Simulation summary

crystal, symmetry, functional, result
CuFe6Pd12, R-3, r²SCAN, nearest neighbours (Fe–Pd) 2.62 Å; nearest neighbours (Pd–Cu) 2.74 Å
cubic perovskite AgF3Mg, -, r²SCAN, nearest neighbours (Mg–F) 1.96 Å; nearest neighbours (Ag–F) 2.77 Å
Ca2LaN, P4/nmm, r²SCAN+rVV10, nearest neighbours (Ca–N) 2.43 Å; nearest neighbours (La–N) 2.45 Å; nearest neighbours (Ca–Ca) 3.81 Å
Br4F2Rb2Ru, C2/m, r²SCAN+rVV10, nearest neighbours (Ru–F) 1.89 Å; nearest neighbours (Ru–Br) 2.51 Å; nearest neighbours (Rb–F) 2.91 Å
CeF6Na2Rb, R3, r²SCAN+U, nearest neighbours (Na–F) 2.23 Å; nearest neighbours (Ce–F) 2.32 Å; nearest neighbours (Rb–F) 2.73 Å
Li2Sc2NpS6, C2/m, r²SCAN, nearest neighbours (Sc–S) 2.58 Å; nearest neighbours (Li–S) 2.62 Å; nearest neighbours (Np–S) 2.66 Å
Ba2BeSb2, Ibam, r²SCAN+rVV10, nearest neighbours (Be–Sb) 2.62 Å; nearest neighbours (Ba–Be) 3.33 Å
CaAgGa, P-6m2, r²SCAN, nearest neighbours (Ag–Ga) 2.66 Å; nearest neighbours (Ca–Ag) 3.22 Å
La2AgZn7, P-4m2, r²SCAN, nearest neighbours (Zn–Zn) 2.45 Å; nearest neighbours (Ag–Zn) 2.58 Å; nearest neighbours (La–Zn) 3.32 Å
AlBaGa2Zn, I-4m2, r²SCAN, nearest neighbours (Ga–Al) 2.66 Å; nearest neighbours (Zn–Ga) 2.66 Å; nearest neighbours (Ba–Ga) 3.42 Å
B2Nb5Sb, I4/mcm, r²SCAN, nearest neighbours (B–B) 2.21 Å; nearest neighbours (Nb–B) 2.42 Å; nearest neighbours (Nb–Sb) 2.79 Å
CuKMnS3, P21/m, r²SCAN, nearest neighbours (Cu–S) 2.26 Å; nearest neighbours (Mn–S) 2.37 Å; nearest neighbours (K–S) 3.20 Å
YbCd2Sb2, P-3m1, r²SCAN+rVV10, nearest neighbours (Cd–Sb) 2.87 Å; nearest neighbours (Yb–Sb) 3.19 Å
AlGa4Ni, I4/mcm, r²SCAN, nearest neighbours (Ni–Al) 2.42 Å; nearest neighbours (Ni–Ga) 2.58 Å
ordered Sr0.25Ca0.75Au, P4/mmm, r²SCAN, nearest neighbours (Ca–Au) 3.11 Å; nearest neighbours (Sr–Au) 3.23 Å
CrIr6Ti, P-6m2, r²SCAN, nearest neighbours (Cr–Ir) 2.67 Å; nearest neighbours (Ir–Ir) 2.67 Å; nearest neighbours (Ti–Ir) 2.70 Å
BiAlSe3, Ama2, r²SCAN+rVV10, nearest neighbours (Al–Se) 2.35 Å; nearest neighbours (Bi–Se) 2.82 Å
BiO6TiW, C2, r²SCAN+U, nearest neighbours (W–O) 1.90 Å; nearest neighbours (Ti–O) 1.94 Å; nearest neighbours (Bi–O) 2.29 Å
CaPtP, P-6m2, r²SCAN, nearest neighbours (Pt–P) 2.33 Å; nearest neighbours (Ca–Pt) 3.15 Å
ordered Mg0.5Hg0.5S, Pna21, r²SCAN, nearest neighbours (Mg–S) 2.44 Å; nearest neighbours (Hg–S) 2.57 Å
TbRh4B4, P42/nmc, r²SCAN, nearest neighbours (B–B) 1.80 Å; nearest neighbours (Rh–B) 2.19 Å; nearest neighbours (Tb–Rh) 2.95 Å
CsCuScF6, Imma, r²SCAN, nearest neighbours (Cu–F) 1.88 Å; nearest neighbours (Sc–F) 2.00 Å; nearest neighbours (Cs–F) 3.18 Å
Bi3MgPd4Sr2, P-4m2, r²SCAN+rVV10, nearest neighbours (Pd–Bi) 2.69 Å; nearest neighbours (Mg–Pd) 2.72 Å; nearest neighbours (Sr–Bi) 3.51 Å
Ba2IrO6Rb2, C2/m, r²SCAN, nearest neighbours (Ir–O) 1.96 Å; nearest neighbours (Ba–O) 2.62 Å; nearest neighbours (Rb–O) 2.79 Å